First-principles data

When Ba2 Ga5 Ir2 (#123) is calculated with r2SCAN, the electron occupation of the 4p subshell per gallium atom is 2.2 and the gallium 4p band centre (filled states only, Fermi level at zero) is -2.96 eV.
When Ca2 Ge4 Ni3 Pd1 (#115) is calculated with r2SCAN, the electron occupation of the 3d subshell per nickel atom is 8.9, the nickel 3d band centre (filled states only, Fermi level at zero) is -2.04 eV, the electron occupation of the 4d subshell per palladium atom is 9.3, the palladium 4d band centre (filled states only, Fermi level at zero) is -3.85 eV, the electron occupation of the 4s subshell per germanium atom is 1.5 and the germanium 4s band centre (filled states only, Fermi level at zero) is -8.93 eV.